1. 2-atom tungsten cluster adsorbed on the α-cristobalite SiO₂(101) surface bearing 2.4 trimethylsiloxy and 2.4 OH groups per nm², energetically preferred 3D or upright adsorption geometry: r2SCAN+rVV10 (remark: may include a change of the surface itself; an atom lies within the surface) shortest intracluster W–W distance 2.11 Å, shortest interatomic distance to O in the surface 2.26 Å, cluster net charge from Bader analysis 0.19 e, Hirshfeld-partitioned net spin moment on the supported cluster 0.2 μB, adhesion energy relative to the free cluster frozen in its supported geometry (positive = bound) 1.32 eV
2. (001) facet of monoclinic-phase HfO₂, fluorinated to 7.6 bridging F per nm², O atom (bonded to C; one of 4 alike) of intact adsorbed Mo(CO)6, coverage = 0.95/nm2: r2SCAN+rVV10 (remark: one of several forms of this termination; the surface is metastable, as it has a lower form) d(O–C) 1.14 Å, height z (z = 0 at the top heavy atom of the adsorbate-free surface) 3.8 Å
3. individual Pd atom on the (0001) surface of Ru: RPBE (remark: the same calculation in r2SCAN+rVV10 missed its lab check on metal adatoms) adsorption energy referenced to the isolated gas-phase atom (negative if bound) -3.072 eV
4. AlN [P6₃mc, #186], C replacing N at a mixed edge–screw threading dislocation with an a+c Burgers vector, 1/3⟨11-23⟩ dislocation on (11̄00), line parallel to [0001], energetically preferred core among those found, defect–defect distance along the line 10.0 Å: HSE06 on r2SCAN geometries (remark: not checked against measurements) thermodynamically stable defect charge state at the core, midgap Fermi level -1 e, lowest-formation-energy charge state in the bulk crystal, EF at midgap -1 e, core-site defect level (+1/0) above bulk Ev 2.38 eV, core-site defect level (0/-1) above bulk Ev 2.52 eV, charge transition level ε(+1/0) in the bulk, relative to the VBM 0.68 eV, charge transition level ε(0/-1) in the bulk, relative to the VBM 1.67 eV
5. alpha-Al2O3 [R-3c], interstitial P: r2SCAN with HSE06 band edges (remark: a lower state may be missing; the guest may have taken a host atom's site; the host's gap may be too narrow) (-1/-3) charge transition level above the VBM 6.24 eV, (-1/-3) charge transition level below the CBM 1.87 eV
6. W [Im3̄m, #229], self-supporting film (orientation (110), thickness 1.12 nm), slab of 5 atomic layers, ordered F adlayer (7 atoms/nm²) on the top surface: PBEsol on rescaled r2SCAN geometries (remark: not checked against measurements) fluorine adsorption energy ΔE_ads per adatom (referenced to ½ F₂, negative if favorable, without zero-point correction) -3.94 eV
7. a free-standing (001) film of 6 cation layers cut from non-polar orthorhombic (Pbcn) ZrO2, indexed on a 5.0 × 5.6 × 5.2 Å cell, with 1 H2O taken up on each face per 28 Å² cell: r2SCAN+rVV10 (remark: not checked against measurements; the Pbcn crystal isn't quite a minimum; it may have no barrier to the lower form; sensitive to the arrangement of H; only metastable; the k-mesh can miss a band edge) electron affinity E_vac − EC (bulk EC, avg. of both faces) 1.51 eV
8. bare MgO(100), reaction H2S → SH* + H* (dissociative adsorption), 1.41 nm² cell: r2SCAN+rVV10 (remark: not checked against measurements) adsorption energy before reaction (negative if bound) -0.39 eV, reaction energy from separated reactants to product -0.65 eV
9. O-vacancy defect near the HfO₂(100) (orthorhombic)/SiO₂ (amorphous) interface, 0.3 Å into the orthorhombic HfO2 from interface 2, total charge +1, reaction: H in the O vacancy → the vacancy + H on a nearby anion: HSE06 (remark: one path at one site in one model; not checked against measurements) forward energy barrier 2.20 eV, ETS − EFS 1.20 eV, reaction energy (negative = exothermic) 1.00 eV
10. β-Si₃N₄(0001) surface terminated with 6.0 NH₂ and 6.0 NH per nm², band of the antisymmetric N-H stretch of weakly hydrogen-bonded NH2 bonded to Si (3 modes per cell) at the reacting site before the step N-H* + RuCp2 → N-Ru(C5H5)* + CpH, computational cell 1.5 nm² in area: r2SCAN+rVV10 (remark: such values missed their lab check in r2SCAN+rVV10) harmonic vibrational frequency (intensity-weighted average) 3600 cm^-1, harmonic wavenumber with deuterium substituted for hydrogen 2654 cm^-1
11. 3C-SiC [F4̄3m, #216], substitutional vanadium impurity at the carbon site, charge state +1, 2 unpaired electrons, off-site V resembling a vacancy-interstitial pair: HSE06 V–C distance for the 2 nearest C atoms among the neighbors of V and of its initial site 2.13 Å, V–C stretching force constant for the 2 nearest C atoms among the neighbors of V and of its initial site 6.1 eV/Å², V–C distance for the 3rd nearest C atom among the neighbors of V and of its initial site 2.17 Å, longitudinal spring constant between vanadium and its 3rd nearest carbon atom among the neighbors of its relaxed and initial positions 6.0 eV/Å², closest V···Si contact distance among Si atoms adjacent to V or to its site before relaxation 2.21 Å, longitudinal spring constant between vanadium and its nearest silicon atom among the neighbors of its relaxed and initial positions 14.6 eV/Å²
12. IrSi [Pnma, #62], Cr dissolved, rich limits from the elemental reference phases or the onset of spontaneous vacancy formation, neglecting secondary compound phases: RPBE on r2SCAN geometries (remark: not checked against measurements) equilibrium activation energy for diffusion by the interstitial mechanism, relative to its most stable site (Ir-rich limit) 2.56 eV, equilibrium activation energy for diffusion by the interstitial mechanism, relative to its most stable site (Si-rich limit) 3.88 eV
13. diamond cubic Si [Fd-3m], Au on Si's site next to Ge on Si's site, charge +1, spin 1, about Cs symmetry, nucleus: Si with 4 Si at 2.34 to 2.36 Å, 3.88 Å from the atom with the most spin, mean of 2 alike: HSE06 (remark: the ground state is unsure; the isotropic part lacks core polarization) weakest principal silicon-29 hyperfine coupling -2.35 MHz, middle principal silicon-29 HFC value by magnitude -2.64 MHz, largest-magnitude principal component of A(²⁹Si) -8.94 MHz
14. the reaction cyclo[C(O)CCH2CHCHCCHCH]* → cyclo[C(O)CCHCHCHCCHCH]* + H* on Rh(100): harmonic transition-state theory on r2SCAN+rVV10//rev-vdW-DF2 (remark: the same calculation in rev-vdW-DF2 missed its lab check on barriers) log10 k_fwd (s⁻¹) at 200 °C 6.4, log10 k_fwd (s⁻¹) at 300 °C 7.6, log10 k_fwd (s⁻¹) at 400 °C 8.5, lg(k_rev/s⁻¹) at 300 °C, site-normalised, unit coverages 4.9
15. atomic O adsorbed on Mo(321) precovered with 1.2 ethylbenzene per nm², 1.67 nm² cell, PhEt: ethylbenzene: rev-vdW-DF2 net QTAIM charge on the adsorbate -1.04 e, Δφ on adsorption 0.10 eV, ω_max of the adsorbate (harmonic) 571 cm^-1
16. a Si vacancy near the interface of SiO2 on Si0.75Ge0.25(001) strained to Si, 0.9 Å into the Si0.75Ge0.25 from interface 1: HSE06 (remark: one site in one model; the defect moves or rebonds away from this site; includes a wider rearrangement of the stack; this method missed its lab check) trap energy ET − EV for the 0/-1 transition, with respect to the Si₀.₇₅Ge₀.₂₅ valence band 0.65 eV
17. clean Ge(100)-p(2×2) with buckled dimers, band of the rock of CH3 bonded to N (mixed with the rock of CH3 bonded to C; N-C stretch of CH2 bonded to C and N; the higher in wavenumber of 2 such; 6 modes per cell) at the reacting site after the step Hf(NEtMe)4 → Hf(NEtMe)3* + NEtMe*, computational cell 1.3 nm² in area: r2SCAN+rVV10 (remark: the product may have lower forms) participation of the named motion in the band 39 %
18. bulk diffusion of Th in fcc Ir: RPBE (remark: the same calculation in r2SCAN missed its lab check) activation energy for diffusion (including any defect formation energy) 2.86 eV